Task: estimate the HSE result for Hf substituting for La in La2Pt3Ga4Al (P-4m2) (1 in 8).
Answer: density of states within about 0.4 eV of the Fermi energy 0.434 states/eV per atom

Q: What does HSE give for Co substituting for Ni in Heusler LiNi2Ge (Fm-3m) (1 in 16)?
A: The density of states within about 0.4 eV of the Fermi energy is 0.450 states/eV per atom.

Task: estimate the GGA-PBEsol result for ordered LaNi₂Sb₀.₅As₁.₅ (P-4m2).
Answer: density of states within about 0.4 eV of the Fermi energy 0.531 states/eV per atom

Q: What does GGA-PBEsol give for HfMoCN (P31m)?
A: The density of states within about 0.4 eV of the Fermi energy is 0.438 states/eV per atom.

Task: estimate the GGA-PBEsol result for Rh substituting for Co in Sc2CoGa (P4/mmm) (1 in 8).
Answer: density of states within about 0.4 eV of the Fermi energy 0.555 states/eV per atom, spin polarisation near the Fermi level 5.91 %, net spin magnetisation per cell 3.914 μ_B and largest local magnetic moment (spin contribution) 0.760 μ_B

Q: What does HSE give for neutral Ni_{Ge} in SrNi₂Ge (P6₃/mmc) (32 atoms per supercell)?
A: The density of states within about 0.4 eV of the Fermi energy is 0.409 states/eV per atom.

Q: What does r2SCAN+SOC give for TaRuP (Pnma)?
A: The density of states within about 0.4 eV of the Fermi energy is 0.300 states/eV per atom.

Task: estimate the GGA-PBEsol result for Y_{Ag} in alpha′-Ag₃In (Pm-3m) (site fraction 1/24).
Answer: density of states within about 0.4 eV of the Fermi energy 0.326 states/eV per atom

Q: What does OFR2 give for neutral V_{Ca} in CaRh₂GeP (I4mm) (25 atoms per supercell)?
A: The density of states within about 0.4 eV of the Fermi energy is 0.451 states/eV per atom.

Task: estimate the GGA-PBEsol result for CuRu₄Ni₃ (P2/m).
Answer: density of states within about 0.4 eV of the Fermi energy 1.301 states/eV per atom

Q: What does BEEF-vdW give for PtAu₂Zn (I-4m2)?
A: The density of states within about 0.4 eV of the Fermi energy is 0.259 states/eV per atom.

Task: estimate the BEEF-vdW result for a neutral Ru vacancy (14-fold site) in Ru3IrCu2Al6 (P4/mmm) (48-atom cell).
Answer: density of states within about 0.4 eV of the Fermi energy 0.449 states/eV per atom

Task: estimate the r²SCAN result for Zr_{Hf} in Hf₄AlP (I422) (site fraction 1/16).
Answer: density of states within about 0.4 eV of the Fermi energy 0.425 states/eV per atom

Task: estimate the rev-vdW-DF2 result for rock-salt LaS (Fm-3m).
Answer: density of states within about 0.4 eV of the Fermi energy 0.534 states/eV per atom

Task: estimate the vdW-DF2 result for Ge_{Al} in In₂AlSb₃ (Cmc2₁) (site fraction 1/4).
Answer: density of states within about 0.4 eV of the Fermi energy 0.361 states/eV per atom

Task: estimate the HSE result for neutral Scᵢ in ScPd₅S (P4/mmm) (28 atoms per supercell).
Answer: density of states within about 0.4 eV of the Fermi energy 0.260 states/eV per atom